Calculated properties

Compound  System  Functional  Remark  Initial-state contribution to the Zn 1s binding energy shift from the average over Zn atoms in the defect-free film [eV]  Initial-state Zn 1s core-level binding energy shift relative to the same atom in the defect-free structure [eV]
a-InGaZnO4 (low density, 4.75 g/cc)  Zn atom (bonded to 4 O; 3.19 Å from the defect) at interstitial H (charge -1; as a hydroxyl; nearest metals In at 2.5 Å, Zn at 2.5 Å, In at 2.8 Å, Ga at 2.9 Å and In at 3.0 Å)  r2SCAN  not checked against measurements; a learned potential made the glass; metals trap two of the electrons, and in HSE06 such forms are almost never as stable as charge +1; without the cell's charged background, about 0.2 eV higher per unit of positive charge; with the core hole its sign may differ  -0.38  -0.43